compound  symmetry  method  remark  result
ordered Sn$_{0.2}$Ge$_{0.8}$Se$_{0.8}$Te$_{0.2}$  R3m  SevenNet-l3i5 (machine-learned potential)  -  single-crystal elastic constant C44 16.61 GPa; Hill-averaged Poisson ratio 0.310; polycrystalline longitudinal elastic wave velocity v$_{l}$ 3.216 km s⁻¹; transverse sound velocity v$_{t}$ of the polycrystalline aggregate 1.686 km s⁻¹; θ$_{D}$ from the mean sound velocity 190.1 K
LiIBr2  P63/mmc  BEEF-vdW  -  single-crystal elastic constant C44 -0.02 GPa
Fe$_{4}$Sn$_{3}$  I4/mmm  PET-OMat-S (machine-learned potential)  doubtful: the cell is unstable against strain in DFT  single-crystal elastic constant C44 2.85 GPa; Hill-averaged Poisson ratio 0.363
Ti$_{2}$NbMo$_{3}$N$_{6}$  R3  PET-OMat-S (machine-learned potential)  -  single-crystal elastic constant C44 216.7 GPa; Hill-averaged Poisson ratio 0.252; polycrystalline longitudinal elastic wave velocity v$_{l}$ 8.459 km s⁻¹; transverse sound velocity v$_{t}$ of the polycrystalline aggregate 4.870 km s⁻¹; θ$_{D}$ from the mean sound velocity 744.0 K
LaAgAl$_{6}$  P4/mmm  PET-OMat-S (machine-learned potential)  -  single-crystal elastic constant C44 32.31 GPa; Hill-averaged Poisson ratio 0.343; polycrystalline longitudinal elastic wave velocity v$_{l}$ 4.960 km s⁻¹; transverse sound velocity v$_{t}$ of the polycrystalline aggregate 2.426 km s⁻¹; θ$_{D}$ from the mean sound velocity 296.4 K
Mo3IrAgAl3  P3m1  DFT (PBEsol)  -  single-crystal elastic constant C44 42.13 GPa; Hill-averaged Poisson ratio 0.344; polycrystalline longitudinal elastic wave velocity v$_{l}$ 5.309 km s⁻¹; transverse sound velocity v$_{t}$ of the polycrystalline aggregate 2.592 km s⁻¹; θ$_{D}$ from the mean sound velocity 342.8 K
Sr3Ti2HfO9  P-3m1  MACE-MPA-0 (machine-learned potential)  -  single-crystal elastic constant C44 105.4 GPa; Hill-averaged Poisson ratio 0.249; polycrystalline longitudinal elastic wave velocity v$_{l}$ 7.177 km s⁻¹; transverse sound velocity v$_{t}$ of the polycrystalline aggregate 4.149 km s⁻¹; θ$_{D}$ from the mean sound velocity 584.8 K
Sn$_{3}$Ge$_{8}$Pb  P3m1  DFT-LDA  -  single-crystal elastic constant C44 30.61 GPa; Hill-averaged Poisson ratio 0.241; polycrystalline longitudinal elastic wave velocity v$_{l}$ 4.159 km s⁻¹; transverse sound velocity v$_{t}$ of the polycrystalline aggregate 2.429 km s⁻¹; θ$_{D}$ from the mean sound velocity 271.7 K
ordered In$_{0.2}$Ga$_{0.8}$P  R3m  GFN1-xTB (tight binding)  -  single-crystal elastic constant C44 32.90 GPa; Hill-averaged Poisson ratio 0.277; Vickers hardness (empirical model) 5.603 GPa; polycrystalline longitudinal elastic wave velocity v$_{l}$ 5.508 km s⁻¹; transverse sound velocity v$_{t}$ of the polycrystalline aggregate 3.060 km s⁻¹; θ$_{D}$ from the mean sound velocity 356.9 K
LiZrRhSi  F-43m  BEEF-vdW  -  single-crystal elastic constant C44 96.03 GPa; Hill-averaged Poisson ratio 0.295; polycrystalline longitudinal elastic wave velocity v$_{l}$ 6.081 km s⁻¹; transverse sound velocity v$_{t}$ of the polycrystalline aggregate 3.281 km s⁻¹; θ$_{D}$ from the mean sound velocity 443.8 K
SrAgRhH6  F-43m  DFT (PBEsol)  -  single-crystal elastic constant C44 23.39 GPa; Hill-averaged Poisson ratio 0.307; polycrystalline longitudinal elastic wave velocity v$_{l}$ 3.989 km s⁻¹; transverse sound velocity v$_{t}$ of the polycrystalline aggregate 2.105 km s⁻¹; θ$_{D}$ from the mean sound velocity 324.1 K
ordered Cd$_{0.375}$Zn$_{0.625}$S$_{0.75}$Se$_{0.25}$  P3m1  Stillinger-Weber (force field)  -  single-crystal elastic constant C44 30.92 GPa; Hill-averaged Poisson ratio 0.303; polycrystalline longitudinal elastic wave velocity v$_{l}$ 5.144 km s⁻¹; transverse sound velocity v$_{t}$ of the polycrystalline aggregate 2.733 km s⁻¹; θ$_{D}$ from the mean sound velocity 323.3 K
Ti$_{2}$NbSi$_{3}$  P-6m2  MACE-MPA-0 (machine-learned potential)  -  single-crystal elastic constant C44 91.36 GPa; Hill-averaged Poisson ratio 0.389
CoNiCuGa$_{2}$  P3m1  PET-OMat-S (machine-learned potential)  -  single-crystal elastic constant C44 39.41 GPa; Hill-averaged Poisson ratio 0.328; polycrystalline longitudinal elastic wave velocity v$_{l}$ 5.013 km s⁻¹; transverse sound velocity v$_{t}$ of the polycrystalline aggregate 2.535 km s⁻¹; θ$_{D}$ from the mean sound velocity 354.8 K
BeGeSb2  I-42d  DFT (PBEsol)  -  single-crystal elastic constant C44 45.14 GPa; Hill-averaged Poisson ratio 0.235; polycrystalline longitudinal elastic wave velocity v$_{l}$ 4.448 km s⁻¹; transverse sound velocity v$_{t}$ of the polycrystalline aggregate 2.619 km s⁻¹; θ$_{D}$ from the mean sound velocity 295.8 K
ordered Cd$_{0.8}$Hg$_{0.2}$Se  R3m  DFT (PBEsol)  -  single-crystal elastic constant C44 13.06 GPa; Hill-averaged Poisson ratio 0.368; polycrystalline longitudinal elastic wave velocity v$_{l}$ 3.424 km s⁻¹; transverse sound velocity v$_{t}$ of the polycrystalline aggregate 1.565 km s⁻¹; θ$_{D}$ from the mean sound velocity 172.4 K
NiAg$_{4}$  I4/m  PET-OMat-S (machine-learned potential)  -  single-crystal elastic constant C44 42.15 GPa; frequency of the highest optical mode at Γ in the computed cell 176.2 1/cm; Hill-averaged Poisson ratio 0.388; polycrystalline longitudinal elastic wave velocity v$_{l}$ 3.666 km s⁻¹; transverse sound velocity v$_{t}$ of the polycrystalline aggregate 1.566 km s⁻¹; θ$_{D}$ from the mean sound velocity 207.9 K
Mg$_{4}$PdAg  P4/mmm  MACE-MPA-0 (machine-learned potential)  doubtful: it relaxed to a cell whose proportions differ from the given one's by over 8%  single-crystal elastic constant C44 46.22 GPa; Hill-averaged Poisson ratio 0.313; polycrystalline longitudinal elastic wave velocity v$_{l}$ 4.234 km s⁻¹; transverse sound velocity v$_{t}$ of the polycrystalline aggregate 2.211 km s⁻¹; θ$_{D}$ from the mean sound velocity 276.8 K
HgZn$_{2}$S$_{3}$  R3m  MACE-MPA-0 (machine-learned potential)  -  single-crystal elastic constant C44 21.75 GPa; Hill-averaged Poisson ratio 0.325; polycrystalline longitudinal elastic wave velocity v$_{l}$ 4.209 km s⁻¹; transverse sound velocity v$_{t}$ of the polycrystalline aggregate 2.145 km s⁻¹; θ$_{D}$ from the mean sound velocity 253.9 K
ScInTe$_{2}$  P6$_{3}$/mmc  HSE06 hybrid DFT  -  single-crystal elastic constant C44 24.07 GPa; Hill-averaged Poisson ratio 0.238; polycrystalline longitudinal elastic wave velocity v$_{l}$ 3.370 km s⁻¹; transverse sound velocity v$_{t}$ of the polycrystalline aggregate 1.976 km s⁻¹; θ$_{D}$ from the mean sound velocity 207.8 K
Lu$_{6}$NbO$_{12}$  R-3  MACE-MPA-0 (machine-learned potential)  -  single-crystal elastic constant C44 65.96 GPa; Hill-averaged Poisson ratio 0.310; polycrystalline longitudinal elastic wave velocity v$_{l}$ 5.170 km s⁻¹; transverse sound velocity v$_{t}$ of the polycrystalline aggregate 2.711 km s⁻¹; θ$_{D}$ from the mean sound velocity 385.2 K
Na2SnGeBr6  R3  MACE-MPA-0+D3(BJ) (machine-learned potential)  -  single-crystal elastic constant C44 10.33 GPa; Hill-averaged Poisson ratio 0.363; polycrystalline longitudinal elastic wave velocity v$_{l}$ 2.949 km s⁻¹; transverse sound velocity v$_{t}$ of the polycrystalline aggregate 1.367 km s⁻¹; θ$_{D}$ from the mean sound velocity 146.6 K
ordered K$_{0.5}$Na$_{0.5}$InSi  P4mm  DFT (PBEsol)  -  single-crystal elastic constant C44 9.29 GPa; Hill-averaged Poisson ratio 0.324; polycrystalline longitudinal elastic wave velocity v$_{l}$ 3.497 km s⁻¹; transverse sound velocity v$_{t}$ of the polycrystalline aggregate 1.785 km s⁻¹; θ$_{D}$ from the mean sound velocity 200.6 K
Hf$_{2}$TaInC  P4/mmm  PET-OMat-S (machine-learned potential)  -  single-crystal elastic constant C44 53.67 GPa; Hill-averaged Poisson ratio 0.321; polycrystalline longitudinal elastic wave velocity v$_{l}$ 4.350 km s⁻¹; transverse sound velocity v$_{t}$ of the polycrystalline aggregate 2.236 km s⁻¹; θ$_{D}$ from the mean sound velocity 285.5 K
ordered Ba$_{0.5}$Ca$_{0.5}$AuSb  P-3m1  DFT (PBEsol)  -  single-crystal elastic constant C44 26.84 GPa; Hill-averaged Poisson ratio 0.266; polycrystalline longitudinal elastic wave velocity v$_{l}$ 3.373 km s⁻¹; transverse sound velocity v$_{t}$ of the polycrystalline aggregate 1.904 km s⁻¹; θ$_{D}$ from the mean sound velocity 210.1 K
Cd$_{2}$ZnS$_{2}$Te  P3m1  PET-OMAD-S (machine-learned potential)  -  single-crystal elastic constant C44 16.61 GPa; Hill-averaged Poisson ratio 0.346; polycrystalline longitudinal elastic wave velocity v$_{l}$ 3.869 km s⁻¹; transverse sound velocity v$_{t}$ of the polycrystalline aggregate 1.876 km s⁻¹; θ$_{D}$ from the mean sound velocity 212.7 K
Hf$_{4}$PdCu  P4/mmm  SevenNet-0 (machine-learned potential)  -  single-crystal elastic constant C44 21.63 GPa; Hill-averaged Poisson ratio 0.412; polycrystalline longitudinal elastic wave velocity v$_{l}$ 3.576 km s⁻¹; transverse sound velocity v$_{t}$ of the polycrystalline aggregate 1.382 km s⁻¹; θ$_{D}$ from the mean sound velocity 173.9 K
ordered ZnSe$_{0.625}$Te$_{0.375}$  P3m1  PET-OMAD-S (machine-learned potential)  -  single-crystal elastic constant C44 21.47 GPa; Hill-averaged Poisson ratio 0.305; polycrystalline longitudinal elastic wave velocity v$_{l}$ 4.033 km s⁻¹; transverse sound velocity v$_{t}$ of the polycrystalline aggregate 2.136 km s⁻¹; θ$_{D}$ from the mean sound velocity 244.8 K
ordered Ta$_{0.5}$Nb$_{0.5}$SiC$_{2}$  P3m1  PET-OMat-S (machine-learned potential)  -  single-crystal elastic constant C44 44.19 GPa; Hill-averaged Poisson ratio 0.311; polycrystalline longitudinal elastic wave velocity v$_{l}$ 6.830 km s⁻¹; transverse sound velocity v$_{t}$ of the polycrystalline aggregate 3.577 km s⁻¹; θ$_{D}$ from the mean sound velocity 514.2 K
Ta2CrFe  P4/mmm  HSE06 hybrid DFT  doubtful  single-crystal elastic constant C44 67.87 GPa; Hill-averaged Poisson ratio 0.296; polycrystalline longitudinal elastic wave velocity v$_{l}$ 4.449 km s⁻¹; transverse sound velocity v$_{t}$ of the polycrystalline aggregate 2.392 km s⁻¹; θ$_{D}$ from the mean sound velocity 322.3 K
AgCuZnGeSe4  I-4  DFT (PBEsol)  -  single-crystal elastic constant C44 30.69 GPa; Hill-averaged Poisson ratio 0.341; polycrystalline longitudinal elastic wave velocity v$_{l}$ 4.086 km s⁻¹; transverse sound velocity v$_{t}$ of the polycrystalline aggregate 2.007 km s⁻¹; θ$_{D}$ from the mean sound velocity 236.7 K
Cs3AgO  P63/mmc  SevenNet-0+D3(BJ) (machine-learned potential)  -  single-crystal elastic constant C44 2.90 GPa; frequency of the highest optical mode at Γ in the computed cell 298.1 1/cm; Hill-averaged Poisson ratio 0.339; polycrystalline longitudinal elastic wave velocity v$_{l}$ 2.244 km s⁻¹; transverse sound velocity v$_{t}$ of the polycrystalline aggregate 1.107 km s⁻¹; θ$_{D}$ from the mean sound velocity 111.2 K